Computed values

According to r2SCAN, Mg8In3Bi2 [Cmmm] has a mean interband ε2 from 800 to 2500 nm of 27. According to r2SCAN, CaAg3Sb2 [Immm] has a mean interband ε2 from 800 to 2500 nm of 13. At the r2SCAN+rVV10 level, Ba2PdCuSb2 [P-6m2] shows a mean interband ε2 from 800 to 2500 nm of 9.2. At the r2SCAN level, Mg2CoGe [P63/mmc] shows a mean interband ε2 from 800 to 2500 nm of 21. According to r2SCAN, Mg3AgAu12 [P4/mmm] has a mean interband ε2 from 800 to 2500 nm of 20. According to r2SCAN, Ti6CuC4 [Cmcm] has a mean interband ε2 from 800 to 2500 nm of 33. According to r2SCAN, Zr2TiAs2 [P4/mbm] has a mean interband ε2 from 800 to 2500 nm of 42. At the r2SCAN level, Sc2Rh4Ir2B [I4/mmm] shows a mean interband ε2 from 800 to 2500 nm of 40. According to r2SCAN, Y3Ga2Si3 [Cmcm] has a mean interband ε2 from 800 to 2500 nm of 39. At the r2SCAN level, Cu3Ag [P4/nmm] shows a mean interband ε2 from 800 to 2500 nm of 7.7. At the r2SCAN level, LaHfRh [P4/nmm] shows a mean interband ε2 from 800 to 2500 nm of 19. At the r2SCAN level, La5Al5Sn [P-6m2] shows a mean interband ε2 from 800 to 2500 nm of 38. According to r2SCAN+U, BiPuO4 [I41/amd] has a mean interband ε2 from 800 to 2500 nm of 6.9. According to r2SCAN, Li4Nd3Ge4 [Immm] has a mean interband ε2 from 800 to 2500 nm of 16. At the r2SCAN level, Ba2Pd8P [Amm2] shows a mean interband ε2 from 800 to 2500 nm of 30. At the r2SCAN level, MgAu8 [I4/mmm] shows a mean interband ε2 from 800 to 2500 nm of 21. According to r2SCAN, Pd2Ag3 [P21/m] has a mean interband ε2 from 800 to 2500 nm of 30. According to r2SCAN, CaPd4Ag8 [I4/mmm] has a mean interband ε2 from 800 to 2500 nm of 32. According to r2SCAN, Sc2B3C2 [Cmmm] has a mean interband ε2 from 800 to 2500 nm of 11. According to r2SCAN, ScPd5Sn [P4/mmm] has a mean interband ε2 from 800 to 2500 nm of 20. According to r2SCAN, Ti4SnC2As [P-6m2] has a mean interband ε2 from 800 to 2500 nm of 34. According to r2SCAN, Ir2Ga [Cmc21] has a mean interband ε2 from 800 to 2500 nm of 42. At the r2SCAN level, MgPt4 [I4/m] shows a mean interband ε2 from 800 to 2500 nm of 49. According to r2SCAN, TmZrSb [I4/mmm] has a mean interband ε2 from 800 to 2500 nm of 25.